First-principles data

Crystal & Symmetry & Case & Functional & Remark & Total magnetic moment per atom [Bohr magnetons per atom] \\
\hline
MnCaTe$_{2}$ & C2/m, no. 12 & - & DFT-PBE & - & 0.0 \\
PtCo$_{2}$Fe$_{3}$ & Cmmm, no. 65 & - & DFT-PBEsol & - & 2.0 \\
MoPI & P-6m2, no. 187 & - & rev-vdW-DF2 & - & 0.3 \\
Ni$_{5}$NbO$_{8}$ & C2/m, no. 12 & - & DFT-r2SCAN & - & 0.1 \\
Mn3NiN & Pm-3m & - & DFT-PBEsol & - & 1.4 \\
Pt$_{3}$Pd$_{3}$FeMn & P2/m, no. 10 & - & DFT-PBEsol & - & 1.1 \\
Al$_{3}$LiGd & I4mm, no. 107 & - & PW91 & - & 1.4 \\
TaTi$_{2}$HfO$_{8}$ & Imm2, no. 44 & - & WC & - & 0.1 \\
MnTe & P6$_{3}$/mmc, no. 194 & biaxial ε$_{∥}$ = +2.4%, (0001) plane & WC & - & 1.1 \\
NiCo$_{2}$Mn$_{3}$Ge$_{6}$ & Cmmm, no. 65 & - & DFT-PBEsol & - & 0.4 \\
SrCaMn2Bi4 & P4mm & - & rSCAN & not the ground state & 1.1 \\
YNiGa3Ge & I4mm & - & DFT-PBE & - & 0.0 \\
Ni$_{3}$Pt$_{2}$Fe$_{3}$ & P4mm, no. 99 & - & DFT (LDA) & doubtful & 1.3 \\
MnFeNi6 & P4/mmm & - & AM05 & - & 1.2 \\
VCo$_{2}$Sr$_{2}$F$_{12}$ & P-1, no. 2 & - & PBE+U & - & 0.3 \\
Sn$_{2}$Au$_{3}$Co$_{3}$ & R-3m, no. 166 & - & LDA (VWN) & - & 0.4 \\